Calculated properties

optB88-vdW//rev-vdW-DF2 predicts that CH3CH2CH2 adsorbed on θ-CuAl2(001) with Al termination (remark: the same calculation in rev-vdW-DF2 missed its lab check) has a ΔE_form (ref. CH4(g) and H2(g)) of 1.34 eV.
transition-state theory on rev-vdW-DF2//r²SCAN+rVV10 gives the reaction [C2H3O2]* + HfCp(NMe2)3 → NMe2* + [C2H3O2]Hf(C5H5)(NMe2)2* (HfCp(NMe2)3 = (cyclopentadienyl)tris(dimethylamido)hafnium) at a full inhibitor layer of acetic acid (bound by AcOH → C2H3O2* + ½ H2; 7.4 per nm²) on bare W(110) (1.48 nm² cell, gas at 10 Pa) (remark: not checked against measurements; from a constrained structure, not a true saddle; with estimated vibrations) a log10(k/s⁻¹) from the adsorbed state at 250 °C of -72.9.
r²SCAN-D4/SMD//B3LYP-D4 gives the aqueous reaction H11N5Si3 (SMILES N[Si]1(N)N[SiH2]N[SiH2]N1) + H3PO4 → Si(NH2)2(OP(O)(OH)2)(NHSiH2NHSiH2NH2) (undissociated molecules at 1 mol/L in pure water, no explicit solvent) (remark: checked against only a few measurements) a free-energy change ΔG from reactants to products at 25 °C of -71.4 kJ mol⁻¹.
optB88-vdW//rev-vdW-DF2 predicts that the reaction Rh(acac)(CO)2* → Rh(CH3C(O)CHC(CH2)O)(CO)2* + H* on Rh(111) precovered with 10.2 Si per nm² (1.57 nm² cell, acac: acetylacetonate) (remark: the same calculation in rev-vdW-DF2 missed its lab check on clean surfaces' barriers) has an activation barrier relative to the adsorbed reactant of 1.07 eV and an ETS relative to the gas-phase reactant of -1.96 eV.
HSE06-D3(BJ)//r²SCAN+rVV10 gives the ligand transfer F* + SiCl4 → Cl* + SiFCl3, which hands Cl to a top Al atom (originally bonded to 6 F; already with 1 Cl in place of as many F) on α-AlF3(01-12) at the hexacoordinated surface site (cell area 1.92 nm²) (remark: not checked against measurements; the product has a lower form) a ΔEr from isolated reactants to desorbed products of 1.59 eV and a desorption energy of the product molecule of 1.20 eV.
r²SCAN+rVV10 predicts that monoclinic (P21/c) ZrO2 with Gd on 6.25% of the cation sites and compensating vacancies on 1.56% of the O sites (clamped to the polar phase's (001) plane at +2% biaxial strain, in its own lowest orientation, one quasi-random Zr30Gd2O63 cell) (remark: not checked against measurements) has a smallest pseudocubic lattice constant of 5.186 Å, an intermediate edge length of the pseudocubic cell of 5.190 Å and a largest pseudocubic lattice parameter of 5.382 Å.
r²SCAN+rVV10 predicts that a free-standing (101) slab of polar orthorhombic (Pca21) ZrO2 with 6 cation layers (polarized along c, with F⁻ adsorbates on the positive surface and fluorine substituted for oxygen on the negative, each at a coverage of 1 per 37 Å²) (remark: not checked against measurements) has a mean bond length of F bound to 1 cation (at the polarization's negative face) of 1.92 Å, a mean Bader charge of F bound to 1 cation (at the polarization's negative face) of -0.71 e, a mean bond distance from O to its 3 nearest-neighbor cations at the surface the polarization points away from of 2.13 Å and a mean QTAIM charge of O coordinated by 3 cations at the negative-polarization surface of -1.32 e.
r²SCAN+rVV10//rev-vdW-DF2 gives CHNH adsorbed on the Al/Co-terminated CoAl(110) surface (remark: the same calculation in rev-vdW-DF2 missed its lab check; the slab's lower magnetic state isn't used) a formation energy taking CH4(g), NH3(g) and H2(g) as reference states of 0.66 eV.
r²SCAN+rVV10 gives the Al(110) surface carrying 17.8 adsorbed sulfur atoms per nm², with no termination before adsorption (cell area 0.90 nm²) (remark: a rebuilt layer, which a real surface needn't reach; this method missed its lab check on level shifts) a work function (WF) of 4.62 eV and a Δφ vs. the unmodified surface of 0.44 eV.
harmonic transition-state theory on rev-vdW-DF2 predicts that the dissociation of SiH2N(C(CH3)(NCH3))(CH3)* into Me-amd* and SiH2* on Cu(111) (Me-amd: N,N'-dimethylacetamidinate) (remark: this method missed its lab check on barriers) has a log10 of the forward rate coefficient in s⁻¹ at 200 °C of 4.8, a log10 of the forward rate coefficient in s⁻¹ at 300 °C of 6.1, a log10 of the forward rate coefficient in s⁻¹ at 400 °C of 7.0 and a log10 of the site-normalized backward rate constant in s⁻¹ at unit coverages, 300 °C of 10.5.
ωB97M(2)//PBE0-D3(BJ) gives the gas-phase reaction VBr → V + Br (remark: a ground state's spin is unsure) a BDE_298 of 357.0 kJ mol⁻¹.
r²SCAN with HSE06 band edges gives As on O's site in Dy2O3 (space group Ia-3) (remark: an unsure finite-size correction; the host's gap may be too narrow; this method missed its lab check; 4f levels left out) a (5+/3+) thermodynamic transition level above the valence band edge of 1.82 eV, a (5+/3+) thermodynamic transition level below the conduction band edge of 3.63 eV, a (3+/+) thermodynamic transition level above the valence band edge of 2.03 eV and a (3+/+) thermodynamic transition level below the conduction band edge of 3.42 eV.